First-principles data

orthorhombic OF2 (oxygen difluoride) (Imm2) / rev-vdW-DF2 / ρ: 1.89 g/cm^3 / formation energy with respect to competing phases: 116 meV atom⁻¹
tetragonal LiBi2 (I4/mmm) / optB86b-vdW / ρ: 9.16 g/cm^3 / formation energy with respect to competing phases: 51 meV atom⁻¹ / DOS at EF: 0.38 per eV per atom
monoclinic Sr2Bi2ZnTi3O12 (Pc) / r2SCAN meta-GGA / ρ: 6.44 g/cm^3 / crystal binding energy relative to isolated atoms: 5.58 eV atom⁻¹
rhombohedral Sr7LaTa6V2O24 (R32) / r2SCAN meta-GGA / ρ: 7.50 g/cm^3 / formation energy with respect to competing phases: 55 meV atom⁻¹ / crystal binding energy relative to isolated atoms: 6.72 eV atom⁻¹ / DOS at EF: 0.18 per eV per atom
MgB7 (Imma) / r²SCAN+rVV10 / ρ: 2.64 g/cm^3 / formation energy with respect to competing phases: -32 meV atom⁻¹ / crystal binding energy relative to isolated atoms: 5.90 eV atom⁻¹; vs measured: density 2.59 g/cm³ (MgAlB14 type, powder)
InGaSe3 (R3m) / r²SCAN+rVV10 / ρ: 5.51 g/cm^3 / formation energy with respect to competing phases: 22 meV atom⁻¹ / crystal binding energy relative to isolated atoms: 3.43 eV atom⁻¹
trigonal ZrNbBeB3 (P3m1) / r2SCAN meta-GGA / ρ: 6.12 g/cm^3 / formation energy with respect to competing phases: 56 meV atom⁻¹ / crystal binding energy relative to isolated atoms: 6.58 eV atom⁻¹ / DOS at EF: 0.11 per eV per atom
CoTiN2 (C2/m) / r2SCAN meta-GGA / ρ: 6.25 g/cm^3 / formation energy with respect to competing phases: 136 meV atom⁻¹ / crystal binding energy relative to isolated atoms: 5.61 eV atom⁻¹ / DOS at EF: 0.11 per eV per atom
tetragonal V2MoSe (P4/nmm) / r2SCAN meta-GGA / ρ: 7.09 g/cm^3 / formation energy with respect to competing phases: 228 meV atom⁻¹ / crystal binding energy relative to isolated atoms: 4.74 eV atom⁻¹ / DOS at EF: 0.71 per eV per atom
trigonal SiPCl (P3m1) / r2SCAN meta-GGA / ρ: 2.21 g/cm^3 / formation energy with respect to competing phases: 16 meV atom⁻¹ / crystal binding energy relative to isolated atoms: 3.80 eV atom⁻¹
trigonal LuScMo2C4 (P-3m1) / r2SCAN meta-GGA / ρ: 8.31 g/cm^3 / formation energy with respect to competing phases: 41 meV atom⁻¹ / crystal binding energy relative to isolated atoms: 6.65 eV atom⁻¹ / DOS at EF: 0.58 per eV per atom
KPrCdS3 (R3m) / r2SCAN meta-GGA / ρ: 3.92 g/cm^3 / formation energy with respect to competing phases: 27 meV atom⁻¹
tetragonal La2AsTe (P4/mmm) / r²SCAN+rVV10 / ρ: 6.31 g/cm^3 / formation energy with respect to competing phases: 76 meV atom⁻¹ / crystal binding energy relative to isolated atoms: 5.32 eV atom⁻¹ / DOS at EF: 0.38 per eV per atom
trigonal SnBi2 (P-3m1) / r²SCAN+rVV10 / ρ: 9.35 g/cm^3 / formation energy with respect to competing phases: 73 meV atom⁻¹ / crystal binding energy relative to isolated atoms: 2.78 eV atom⁻¹ / DOS at EF: 0.54 per eV per atom
wurtzite GaN (P63mc) / r2SCAN meta-GGA / ρ: 6.11 g/cm^3 / formation energy with respect to competing phases: -646 meV atom⁻¹ / crystal binding energy relative to isolated atoms: 4.47 eV atom⁻¹; vs measured: density 6.1 g/cm³ (hexagonal, 293 K), cohesive energy 204.7 kcal/mol (298 K)
Li2TiS3 (R-3) / r2SCAN meta-GGA / ρ: 2.68 g/cm^3 / formation energy with respect to competing phases: 7 meV atom⁻¹ / crystal binding energy relative to isolated atoms: 4.33 eV atom⁻¹
orthorhombic CaLaAgS3 (Pnma) / r2SCAN meta-GGA / ρ: 4.63 g/cm^3 / formation energy with respect to competing phases: 61 meV atom⁻¹ / crystal binding energy relative to isolated atoms: 4.81 eV atom⁻¹
YInN2 (Pna21) / r2SCAN meta-GGA / ρ: 5.76 g/cm^3 / crystal binding energy relative to isolated atoms: 4.93 eV atom⁻¹
tetragonal TiRu4Si3 (I4_1/amd) / r2SCAN meta-GGA / ρ: 8.74 g/cm^3 / formation energy with respect to competing phases: 4 meV atom⁻¹ / crystal binding energy relative to isolated atoms: 6.28 eV atom⁻¹ / DOS at EF: 0.04 per eV per atom
hexagonal Zr2ZnO (P6_3/mmc) / r2SCAN meta-GGA / ρ: 6.83 g/cm^3 / formation energy with respect to competing phases: 240 meV atom⁻¹ / crystal binding energy relative to isolated atoms: 5.30 eV atom⁻¹ / DOS at EF: 0.36 per eV per atom
trigonal CrNiSb2 (P-3m1) / r2SCAN meta-GGA / ρ: 7.65 g/cm^3 / formation energy with respect to competing phases: 44 meV atom⁻¹ / crystal binding energy relative to isolated atoms: 3.46 eV atom⁻¹ / DOS at EF: 0.45 per eV per atom
orthorhombic HgS2 (Pnnm) / r2SCAN meta-GGA / ρ: 5.74 g/cm^3 / crystal binding energy relative to isolated atoms: 2.16 eV atom⁻¹
monoclinic LiAl2VN4 (P2/m) / r2SCAN meta-GGA / ρ: 4.19 g/cm^3 / crystal binding energy relative to isolated atoms: 5.14 eV atom⁻¹ / DOS at EF: 0.111 per eV per atom
trigonal CaGeSi4 (P-3m1) / r2SCAN meta-GGA / ρ: 2.93 g/cm^3 / formation energy with respect to competing phases: 40 meV atom⁻¹ / crystal binding energy relative to isolated atoms: 4.32 eV atom⁻¹ / DOS at EF: 0.06 per eV per atom